According to PBE, vacancy-ordered double perovskite potassium hexabromoplatinate(IV) (remark: doubtful) has a static dielectric constant of 10.9.

At the PBEsol level, LiLu2Pt [Fm-3m] shows a lattice constant a of 6.794 Å, a density of 11.69 g/cm³, a mean distance to the nearest neighbour of 2.942 Å, a shortest distance from Pt to its first shell of neighbours of 2.942 Å and a longest distance from Pt to its first shell of neighbours of 2.942 Å.

At the LDA level, ordered Ga0.5Al0.5Sb [P-4m2] shows a volume of 28.3 Å³/atom.

According to HSE06@PBE, Sn2Ge2SSe3 [Pm] (+3% biaxial strain in the (001) plane, other dimensions held) has a calculated smallest direct gap of 1.713 eV.

According to MACE-MPA-0 (machine-learned potential), CdCoAl4 [Pmma] has a lowest optical phonon at the zone centre (negative if imaginary) of 33.77 cm⁻¹.

At the r2SCAN level, AuAgIn [R3m] shows a density of states within about 0.2 eV of the Fermi level of 0.330 states/eV per atom.

According to MACE-MPA-0 (machine-learned potential), Fe4Co [Fmmm] (+2% uniaxial strain along [010], other dimensions held) has an energy relative to the unstrained cell of 5.415 meV/atom and a uniaxial stress, positive in tension of 7.255 GPa.

At the PET-OMAD-S (machine-learned potential) level, Ta2NbN3 [Imm2] (Imm2 order with 50% unlike pairs) shows a volume of 10.6 Å³/atom.

According to PBEsol, TaNiGe2 [I4/mmm] has a formation energy of -0.01 eV/atom.

According to PBE, InGa3Al2N6 [P3m1] (+2.4% biaxial strain in the (0001) plane) has a lattice constant a of 3.321 Å, a lattice constant c of 15.69 Å, a density of 5.120 g/cm³, a mean distance to the nearest neighbour of 1.964 Å, a shortest distance from N to its first shell of neighbours of 1.901 Å and a longest distance from N to its first shell of neighbours of 2.214 Å.

According to PBE+D3(BJ), Al4Te2SeS [P3m1] (on the lattice of Ga4Te2SeS) has a mean distance to the nearest neighbour of 2.521 Å and a mean distance from the Al site to its 4 nearest neighbours of 2.544 Å.

Measurements on AlP (zincblende, F-43m) find a smallest direct gap of 3.62 eV (300 K, excitonic gap, photoluminescence). According to PBE0@PBE, wurtzite aluminum phosphide has a calculated smallest direct gap of 3.884 eV.